First-principles data

Calculations on Tl2BiF5 (Fmm2, No. 42) with r²SCAN, static, by perturbation theory yield a static powder d_eff of 1.36 pm/V and a static SHG d_max (parallel polarizations) of 2.20 pm/V.

With r²SCAN, static, by perturbation theory, we obtain for PbReO4Cl (Pmn21, No. 31) a static powder d_eff of 1.69 pm/V and a static SHG d_max (parallel polarizations) of 2.40 pm/V.

With r²SCAN, static, by perturbation theory, we obtain for LiCdPS4 (I-4, No. 82) a static powder d_eff of 10.40 pm/V and a static SHG d_max (parallel polarizations) of 14.21 pm/V.

Calculations on RbBH4 (F-43m) with r²SCAN, static, by perturbation theory yield a static powder d_eff of 0.55 pm/V and a static SHG d_max (parallel polarizations) of 0.75 pm/V.

Calculations on Li2TiGe2B2O10 (C2, No. 5) with r²SCAN, static, by perturbation theory yield a static powder d_eff of 3.18 pm/V and a static SHG d_max (parallel polarizations) of 4.69 pm/V.

With r²SCAN, static, by perturbation theory, we obtain for Cs2TeSe3 (Cm) a static powder d_eff of 36.37 pm/V and a static SHG d_max (parallel polarizations) of 82.52 pm/V.

Calculations on bastnäsite-(Y) (yttrium fluorocarbonate) with r²SCAN, static, by perturbation theory yield a static powder d_eff of 0.51 pm/V and a static SHG d_max (parallel polarizations) of 0.74 pm/V.

Calculations on RbHSO3 (R3m, No. 160) with r²SCAN, static, by perturbation theory yield a static powder d_eff of 0.37 pm/V and a static SHG d_max (parallel polarizations) of 0.52 pm/V.

Calculations on ordered ZnI1.5Cl0.5 (C2, No. 5) with r²SCAN, static, by perturbation theory yield a static powder d_eff of 7.11 pm/V and a static SHG d_max (parallel polarizations) of 11.56 pm/V.

With r²SCAN, static, by perturbation theory, we obtain for TeSeO4 (Cmc21, No. 36) a static powder d_eff of 3.12 pm/V and a static SHG d_max (parallel polarizations) of 6.87 pm/V.

Calculations on lithium calcium germanate (Li2CaGeO4) (I-42m, No. 121) with r²SCAN, static, by perturbation theory yield a static powder d_eff of 0.65 pm/V and a static SHG d_max (parallel polarizations) of 0.88 pm/V.

With r²SCAN, static, by perturbation theory, we obtain for TeSO5 (Cc, No. 9) a static powder d_eff of 2.69 pm/V and a static SHG d_max (parallel polarizations) of 4.03 pm/V.